r²SCAN predicts that H at the Σ7 (321)[-111] symmetric tilt grain boundary in bcc W (interstitial, 5.32 solute atoms per nm²) has a minimum H–W separation of 1.91 Å, a QTAIM (Bader) atomic charge of the H solute of -0.47 e and a normal expansion relative to the clean grain boundary of 0.09 Å.